DFT results

compound, case, method, remark, in-plane normal stress of the equally strained bulk along the 5.14 Å lattice vector (positive in tension) [GPa], "bulk stress σ_yy at the same strain (y in-plane and perpendicular to the 5.14 Å cell edge, tension positive) [GPa]", "absolute value of the bulk shear stress τ_xy at the film's strain (x along the 5.14 Å lattice vector, z along the film normal) [GPa]", "surface stress σ_s parallel to the 5.14 Å side of the cell (+ tensile, − compressive) [N/m]", tension-positive surface stress at right angles to the cell's 5.14 Å side [N/m], "absolute off-diagonal component of the surface stress tensor, with one axis along the 5.14 Å cell edge [N/m]"
"freestanding (101)-oriented ZrO₂ thin film 8 cation layers thick, cut from the ferroelectric orthorhombic Pca2_1 phase", "polar axis along c, under +1.5% biaxial strain, 1 OH⁻ adsorbed on the positive surface and 1 H⁺ on the negative surface per 38 Å² cell", r²SCAN+rVV10, not checked against measurements, 5.88, 4.41, 0.04, -2.08, 1.94, 0.49